amorphous InGaZnO4 (cooled at 270 K/ps), O atom (bonded to 2 Ga and 1 Zn; 3.08 Å from the defect) at an O vacancy holding two H (charge 0; as two H on metals; the missing O was bonded to 3 Zn; nearest metals Zn at 1.6 Å, Zn at 2.1 Å, Zn at 2.3 Å, Zn at 3.1 Å and In at 3.7 Å)
functional: r2SCAN
remark: such values missed their lab check; a learned potential made the glass
¹⁷O NMR quadrupolar coupling parameter C_Q: 4.42 MHz
η (EFG): 0.49